Relaxed structures from a DFT study of N on O's site near the interface of amorphous HfO2 on amorphous InGaZn4O7

They can include metastable forms and reference structures, such as a clean host or a free molecule. Learned potentials proposed many of the starting structures, and made any amorphous part.

A periodic cell (Ga22Hf80In22NO313Zn88, charge +3, net moment 2 μB), relaxed in HSE06:
526
Lattice="11 11 0 -11 11 0 0 0 26.5684" pbc="T T T"
O -5.927 13.978 0.026
O 3.11 6.472 0.425
O 3.131 17.664 0.468
O 0.127 7.123 0.555
O 0.24 17.966 0.581
O -4.459 8.926 0.819
O 6.786 8.999 0.784
In 1.579 2.605 0.913
O -1.356 9.452 0.943
In 1.517 13.429 0.946
Zn 0.013 10.842 1.048
Zn -3.654 7.163 1.126
Zn 2.779 8.41 1.087
O -9.088 10.085 1.139
O 1.842 10.088 1.149
Zn -3.501 18.194 1.088
Zn 0.05 21.825 1.074
O -1.265 20.357 1.167
O -4.816 5.607 1.344
O 1.308 4.58 1.444
Zn -8.222 8.409 1.395
Zn 5.949 12.827 1.396
O -4.755 16.698 1.353
O 5.174 11.016 1.48
Zn -5.044 12.991 1.506
O 1.492 15.427 1.503
In -3.154 10.482 1.563
In 7.996 10.483 1.569
O -5.602 11.084 1.558
Zn 4.416 6.067 1.864
Zn 4.436 17.104 1.949
O -0.087 1.596 1.987
Zn -7.555 11.221 1.965
Zn 3.319 11.02 2.121
O -0.14 12.58 2.082
Zn -0.776 7.855 2.202
Zn -0.766 18.744 2.217
O -3.186 12.431 2.314
O 7.86 12.397 2.318
Zn 5.546 9.175 2.368
O 2.641 12.806 2.549
O -8.32 12.928 2.525
O 4.15 7.918 2.638
Zn -5.525 9.184 2.587
O 5.44 14.213 2.615
O -2.088 4.111 2.668
Zn -4.065 4.371 2.683
O -6.891 7.882 2.749
O -2.07 15.128 2.736
Zn -4.039 15.519 2.741
Ga -1.667 2.353 2.757
O -2.552 7.242 2.765
Ga -1.717 13.356 2.818
O -5.53 14.344 2.769
O -2.54 18.183 2.827
Zn 1.473 5.233 3.215
Zn 1.474 16.17 3.247
O 7.027 9.896 3.526
O 3.458 5.537 3.565
O -3.959 9.913 3.565
O 3.471 16.45 3.564
Zn 1.018 1.867 3.748
O 0.097 6.522 3.675
In 3.757 14.213 3.725
O 0.136 17.505 3.689
Zn 0.981 12.848 3.791
In -7.254 14.31 3.801
O -0.707 9.167 3.94
O -7.001 10.55 3.874
O 3.965 10.53 3.966
O -0.736 20.158 4.012
In -1.965 5.685 4.12
In -1.935 16.681 4.206
O 1.73 3.593 4.421
Ga 3.734 7.236 4.364
Zn 8.226 8.633 4.388
Zn -2.751 8.66 4.426
Zn 5.766 11.178 4.367
Zn -5.23 11.261 4.37
O 1.751 14.545 4.441
O -0.992 1.872 4.483
O -1.042 12.869 4.546
O -3.909 4.853 4.604
O 2.207 8.344 4.625
Ga 3.55 18.014 4.639
O 2.179 19.363 4.567
Zn 10.14 10.94 4.731
O -3.874 15.878 4.692
Ga 0.416 7.94 4.814
Zn -0.863 10.928 4.752
Ga 0.402 18.954 4.831
O 4.992 13.046 5.034
Ga -8.22 10.044 5.112
O -9.671 11.323 5.09
O 1.28 11.3 5.129
O -6.028 13.066 5.072
Ga 2.744 10.043 5.189
Zn 6.351 14.337 5.46
Zn -4.657 14.356 5.484
O -5.936 7.419 5.585
O 5.088 7.453 5.563
O -2.736 7.165 5.657
O -2.708 18.195 5.704
O -0.996 4.916 5.851
Zn 1.058 15.657 5.941
O -0.931 15.948 5.915
Zn 0.985 4.626 5.956
Zn -4.498 6.138 6.024
Zn -1.451 3.022 6.096
O -2.116 10.396 6.125
O 8.926 10.454 6.145
Zn -1.446 14.049 6.141
Zn -4.497 17.159 6.092
O 2.417 17.085 6.216
O -4.992 10.851 6.349
O 6.03 10.844 6.353
O 2.207 5.971 6.51
O 0.027 7.905 6.593
O 0.105 18.892 6.631
Ga 1.196 1.3 6.681
Zn -5.623 8.977 6.702
Zn 5.361 8.983 6.742
Ga 1.174 12.323 6.694
O 7.755 13.411 6.731
O -7.677 9.529 6.841
Zn -6.335 12.29 6.802
Zn 4.654 12.257 6.759
O -3.246 13.405 6.756
O 0.425 2.922 6.945
O 3.373 9.598 6.878
O 0.457 13.971 6.939
O -5.656 15.524 6.899
O 5.372 15.521 6.86
Ga -3.328 11.494 6.951
Ga 7.677 11.506 6.955
In -1.549 6.518 7.311
Zn -0.847 9.532 7.382
O 2.84 12.151 7.448
In -1.551 17.55 7.366
Zn -0.837 20.542 7.368
Zn 3.664 5.227 7.516
O -8.146 12.119 7.456
Zn 3.713 16.258 7.475
Zn 1.97 18.615 7.573
Zn 1.847 7.475 7.708
O 0.104 11.251 7.736
O 0.194 0.201 7.764
O -3.339 5.467 7.98
O -3.375 16.504 8.009
O -4.651 8.298 8.304
O 6.323 8.317 8.351
In -4.429 14.64 8.425
In 6.592 14.622 8.384
Ga -8.329 10.423 8.474
Ga 2.656 10.416 8.468
O -5.762 13.004 8.532
O 5.253 12.999 8.478
Zn 0.647 3.85 8.742
O -0.334 5.533 8.743
Zn 0.622 14.861 8.74
O -1.619 8.352 8.775
O 1.46 9.029 8.843
O -3.33 11.218 8.761
O 7.712 11.242 8.761
O -0.301 16.571 8.762
O 3.487 17.849 8.819
O -1.608 19.37 8.765
O 3.496 6.847 8.918
O 2.598 15.126 8.859
O 1.528 20.017 8.893
O 2.607 4.077 8.962
Zn 3.313 13.327 9.173
Zn -7.682 13.295 9.262
Zn -6.361 8.314 9.363
Ga 0.288 0.867 9.489
Zn 4.612 8.335 9.465
Ga 0.223 11.876 9.471
In -4.241 6.408 9.563
O -6.778 10.2 9.588
O 4.179 10.23 9.603
Zn -5.244 11.498 9.613
Zn 5.721 11.516 9.609
In -4.296 17.43 9.614
In -3.296 9.307 9.798
In 7.683 9.316 9.797
O 2.02 11.711 9.843
O -0.318 13.554 9.82
O -0.254 2.536 9.867
O -8.917 11.703 9.885
O 5.342 15.883 9.996
O -5.643 15.846 10.058
In -0.073 8.91 10.314
In -0.056 19.888 10.284
O -0.92 10.835 10.408
O 10.177 10.819 10.445
Zn 8.233 12.339 10.437
O -3.642 14.065 10.402
O 7.356 14.106 10.387
In 3.296 16.466 10.412
In 3.311 5.444 10.479
Ga -0.755 5.876 10.472
Zn -2.761 12.298 10.463
Ga -0.74 16.892 10.488
O -4.924 7.942 10.785
O -2.6 6.083 10.899
O 6.041 7.962 10.857
O -2.593 17.087 10.868
O 4.047 13.092 11.005
O 0.489 7.08 11.077
O -4.122 10.927 11.129
O 6.886 10.96 11.078
O -6.926 13.013 11.102
O 0.483 18.099 11.152
Zn 5.556 14.336 11.323
Zn -5.43 14.285 11.369
O -2.107 8.83 11.513
In -7.594 10.907 11.542
In 3.272 10.96 11.514
O -2.096 19.849 11.492
Zn -2.601 4.226 11.645
Zn -2.6 15.228 11.605
O -0.604 4.505 11.728
O -0.608 15.518 11.72
Zn -0.238 2.571 11.824
Zn -0.267 13.597 11.777
O -9.337 9.73 11.931
O 1.54 9.754 11.918
O 2.254 15.604 12.031
O 2.27 4.522 12.085
O 3.687 6.845 12.102
O 3.721 17.842 12.075
Zn 2.038 7.913 12.157
Zn 2.066 18.88 12.221
Zn -1.628 10.569 12.277
Zn 9.366 10.588 12.251
O -1.936 12.554 12.32
O 9.058 12.577 12.297
Ga -5.801 7.892 12.426
Zn -8.262 13.591 12.445
Zn 2.726 13.678 12.351
O 4.651 9.707 12.544
Zn -2.739 18.354 12.507
Zn -2.738 7.348 12.561
Ga 5.13 7.926 12.564
O -6.301 9.624 12.642
Zn 6.297 10.779 12.902
O 1.024 12.778 12.928
Zn 0.571 5.424 13.035
Zn -4.672 10.733 12.996
O 0.981 1.711 13.102
O 5.133 15.014 13.127
Zn 0.518 16.476 13.074
O -5.888 14.955 13.167
O 6.521 7.019 13.403
O 3.718 11.927 13.413
O -4.546 7.08 13.496
Zn -9.95 10.729 13.521
O -7.253 11.839 13.521
O -2.873 15.053 13.53
Zn 3.475 16.143 13.53
O -2.858 4.08 13.575
Zn 3.464 5.071 13.599
Zn 0.986 10.808 13.675
O 6.512 12.606 13.743
O 1.359 7.095 13.77
O -4.491 12.572 13.818
O -1.426 17.615 13.789
O -1.501 6.651 13.887
O -0.862 9.936 13.936
Ga -2.77 13.224 13.869
Ga 8.238 13.246 13.874
Zn -4.572 16.069 13.941
O 1.4 18.16 13.885
O -0.815 20.988 13.924
Zn -4.564 5.082 14.007
Zn -0.285 8.084 14.343
O 7.087 9.613 14.261
Zn -0.328 19.106 14.328
O 2.928 3.123 14.397
O -3.902 9.623 14.429
O 2.94 14.203 14.359
O -0.059 4.261 14.622
Zn 4.034 10.249 14.564
Hf 4.786 13.238 14.617
O -0.093 15.208 14.587
O 4.492 8.201 14.688
Hf -6.204 13.22 14.717
Zn -7 10.266 14.752
O 2.152 9.702 14.854
Hf 1.115 13.635 14.909
Hf 1.079 2.697 15.015
O -8.966 9.888 15.03
O -6.635 8.332 15.1
O -1.766 12.481 15.217
O 9.268 12.495 15.188
Hf -1.788 16.19 15.215
Hf -1.763 5.212 15.302
O 3.13 16.759 15.346
O 3.121 5.75 15.396
Hf 2.569 7.695 15.39
Hf 8.637 10.337 15.356
Hf 6.482 7.84 15.496
Hf -2.271 10.31 15.482
O -3.751 5.901 15.605
Hf -4.512 7.885 15.615
O 0.92 11.821 15.578
O -3.784 16.871 15.553
Hf 2.51 18.658 15.613
O 4.689 11.713 15.989
O -5.891 14.78 16.037
O 5.13 14.765 15.998
O -2.563 19.311 16.007
O -6.239 11.744 16.143
O 0.64 7.935 16.15
O -2.583 8.344 16.218
O -2.866 14.729 16.2
O 0.547 19.104 16.166
O 0.739 1.208 16.267
O -2.81 3.728 16.265
O 7.439 11.523 16.503
O -0.752 9.961 16.724
O -3.466 11.439 16.72
O 1.82 14.233 16.723
O 1.895 3.359 16.758
O 10.006 10.032 16.76
Hf 1.309 10.231 16.839
Hf -9.997 10.286 16.79
O 5.418 6.624 17.012
O 5.861 9.156 16.981
Hf 3.373 15.549 16.976
O -1.316 16.984 16.953
Hf 3.416 4.656 17.088
O -1.223 5.979 17.056
O -5.541 6.6 17.066
O 2.937 8.785 17.124
O -5.153 9.133 17.236
Hf -2.279 13.103 17.246
Hf 8.686 13.028 17.308
Hf -4.378 15.765 17.347
Hf -4.375 4.763 17.382
O -8.256 8.853 17.44
Hf -0.851 7.964 17.519
Hf -0.983 18.939 17.492
Hf 5.766 11.135 17.606
Hf -5.184 11.091 17.773
O 2.872 17.281 17.947
O -0.749 14.482 18.004
O -0.679 3.454 18.095
O 1.927 11.66 18.065
Hf -6.51 7.877 18.247
Hf 4.494 8.002 18.158
O 2.97 6.275 18.257
O -0.865 1.015 18.413
Hf 0.953 2.199 18.354
O -9.064 11.335 18.368
O -0.888 12.029 18.361
O -3.691 13.929 18.412
O 7.302 14.025 18.428
O 4.857 15.37 18.421
Hf 0.93 13.288 18.453
O -6.063 15.357 18.462
O 0.528 9.24 18.642
O 0.341 20.288 18.654
O -3.257 5.902 18.779
O -3.294 16.875 18.75
O -2.323 19.659 18.847
O 7.516 11.528 18.935
O 0.1 17.561 18.918
O -2.153 8.697 18.991
O 4.711 9.955 18.956
O 2.316 14.87 19.034
O 2.365 3.775 19.051
Hf -1.373 5.101 19.124
O 0.153 6.665 19.127
O -6.632 9.996 19.116
O 5.018 12.589 19.123
Hf -1.409 16.096 19.085
O -3.617 11.277 19.217
O -5.875 12.549 19.295
Hf -8.838 9.541 19.398
Hf 9.188 10.597 19.57
Hf -1.724 10.67 19.641
O -5.273 7.485 19.818
Hf 1.782 16.82 19.81
Hf 1.843 5.695 19.926
O 5.582 7.451 19.851
Hf -6.78 14.333 20.026
Hf 4.164 14.335 19.999
O 3.052 18.728 20.096
Hf 7.617 7.633 20.24
Hf -3.248 7.611 20.268
Hf 1.145 8.947 20.448
Hf 7.264 13.152 20.42
O 0.82 1.942 20.485
O -2.267 3.684 20.461
Hf 4.401 11.128 20.526
O 0.753 13.018 20.482
Hf -3.774 13.159 20.461
O -2.296 14.73 20.467
O 2.733 7.603 20.6
O 0.047 15.65 20.629
O 0.069 4.65 20.679
O 2.463 10.412 20.729
Hf -6.486 11.188 20.772
O -1.902 6.374 20.927
O -2.014 12.228 20.918
O 9.044 12.159 20.919
O -1.869 17.537 20.891
O 7.925 9.565 20.972
O 5.875 14.656 21.033
O 3.393 16.06 20.989
O 3.355 4.869 21.065
O -0.128 10.448 21.06
O -8.469 10.504 21.112
O -5.1 14.663 21.099
O 3.377 12.804 21.225
N -0.368 20.806 21.226
O -7.473 12.876 21.348
O 0.292 19.766 21.306
Hf -0.762 2.775 21.423
O -2.593 9.495 21.356
O 6.156 11.687 21.412
Hf -0.84 13.775 21.477
Hf -6.315 7.527 21.594
O -4.739 11.656 21.637
Hf 4.654 7.54 21.69
O -6.036 9.511 21.839
O 4.847 9.575 21.791
Hf 1.653 11.849 21.946
O 1.315 17.398 21.931
O 0.007 8.075 22.081
O -4.238 7.812 22.183
O 6.746 7.813 22.25
Hf -9.147 12.065 22.241
O 1.443 6.002 22.291
Hf -0.703 16.808 22.318
Hf -0.637 5.909 22.4
Hf 6.713 10.043 22.505
Hf -4.157 9.975 22.62
O 4.975 5.832 22.718
O -5.875 5.917 22.721
O -3.399 13.667 22.723
O 7.546 13.653 22.718
O -0.142 12.293 22.949
Hf 6.442 15.275 22.941
O -0.057 1.433 22.962
Hf 3.069 4.718 23.039
Hf -0.969 10.004 22.957
O 1.67 14.463 22.977
Hf -4.518 15.316 23.034
Hf 3.04 15.8 22.966
O 1.856 3.092 23.113
O -0.725 4.014 23.135
O 1.435 9.912 23.135
O -0.833 14.987 23.113
O -7.634 7.862 23.196
Hf 1.376 19.131 23.157
O -2.957 5.649 23.384
O 3.586 7.957 23.386
O -10.003 10.153 23.417
O -2.875 16.73 23.386
Hf 1.565 7.795 23.504
O -2.65 11.049 23.525
O 8.1 11.17 23.474
O 4.563 14.576 23.64
O -6.35 14.594 23.764
O -2.144 8.455 23.931
O 2.301 12.169 23.911
O -0.201 18.041 23.907
Hf 10.001 10.861 24.006
O -8.098 11.72 23.964
Hf -3.824 7.314 24.244
O -1.926 19.916 24.214
Hf -3.515 18.46 24.338
O -0.045 6.763 24.439
O 6.236 9.136 24.429
O -4.803 9.15 24.447
O 5.622 11.896 24.391
Hf 0.476 13.639 24.52
Hf 0.354 2.825 24.612
O 2.539 5.958 24.589
O -5.363 11.972 24.593
Hf -3.256 12.651 24.62
Hf 7.526 12.741 24.648
O 2.556 16.793 24.66
O -0.264 9.831 24.922
Hf 3.972 13.071 24.944
Zn -1.92 15.374 24.904
O -1.444 1.659 24.998
O -3.801 14.762 24.996
O -3.781 3.796 25.055
Zn -2.108 4.883 25.141
Hf -6.984 13.184 25.096
O -1.483 13.31 25.121
O 5.898 6.42 25.229
Hf -7.181 7.356 25.194
Hf 1.814 10.536 25.18
O 1.617 19.346 25.174
O -5.408 6.447 25.319
Hf 4.085 7.284 25.264
O 2.005 8.471 25.371
Hf -8.914 10.487 25.466
O -0.066 15.448 25.548
O 2.208 3.533 25.644
O -0.348 4.346 25.749
Hf -1.015 8.15 25.726
O 2.266 14.199 25.712
Hf -0.666 19.158 25.728
O -0.126 21.146 25.689
O 3.63 11.228 25.843
O 1.042 1.285 25.929
O -2.639 6.852 25.944
O -7.131 9.207 25.942
Hf 5.566 10.365 25.998
Hf -5.452 10.483 26.048
O -2.388 18.047 25.999
O 0.739 12.047 26.079
Hf 1.251 5.627 26.293
O -3.578 11.396 26.265
O 7.266 11.542 26.348
Zn -4.962 15.634 26.294
Zn 5.849 15.585 26.282
O -7.35 11.632 26.384
O 5.05 13.815 26.435
Hf 1.386 16.474 26.402
O 4.377 8.767 26.474
